Computed values

crystal & system & theory & remark & result \\
\hline
β-Si3N4(0001) with 6.0 NH2 and 6.0 NH per nm² & band of the C-H stretch of CH bonded to two C (5 modes per cell) at the reacting site after the step N-H* + SiPh(OMe)3 → N-SiPh(OMe)2* + MeOH, 1.5 nm² cell & rev-vdW-DF2 & not checked against measurements; the product may have lower forms & infrared intensity (per cell, field normal to the surface) 4.5 km/mol \\
gaseous SbCl2(NEt2)⁺ & doublet, cation of: dichloro(diethylamido)antimony & ωB97X-D3(BJ) & the ion is at best metastable & shortest Sb-Cl distance (center to ligand) 2.291 Å; longest Sb-Cl distance (center to ligand) 2.299 Å; Sb-N distance 2.170 Å; Cl-Sb-Cl angle 98 degrees; smallest Cl-Sb-N angle 90 degrees; largest Cl-Sb-N angle 93 degrees \\
monoclinic ZrO$_{2}$($\bar{1}$11) hydroxylated to 4.5 bridged OH groups/nm² & C atom (in C7H10NZr; bonded to 3 H and N) of the adsorbed product of the step O-Zr(C5H5)(NMe2)2* → O-Zr(C5H5)(NMeCH2)* + HNMe2 (earlier: ZrCp(NMe2)3 binds at O-H and loses NMe2 as HNMe2), coverage 0.75 per nm² & HSE06 ΔSCF on r²SCAN+rVV10 geometries & not checked against measurements; the product may have lower forms & core-level C 1s binding-energy shift (relative to C bonded to 3 H and N in gaseous ZrCp(NMe2)3) -0.71 eV \\
yttrium-doped HfO$_{2}$, antipolar orthorhombic phase (Pbca), 6.25% of cation sites doped, 1.56% of oxygen sites vacant as compensation & clamped to the polar phase's (111) plane at 0% biaxial strain, in its own lowest orientation, one quasi-random Hf30Y2O63 cell & r²SCAN+rVV10 & - & volume per cation site 33.38 Å³; mean in-plane stress (positive if tensile) 0.6 GPa \\